Crystal	Symmetry	System	Method	Result
CuAl2	-	(100) thin film, approx. thickness 9 Å, In instead of the outermost Al	r²SCAN	theoretical E_gap 0.0 eV
CdMg2O3 (010)	Immm	film thickness 4.4 Å	LDA (VWN)	theoretical E_g^dir 1.742 eV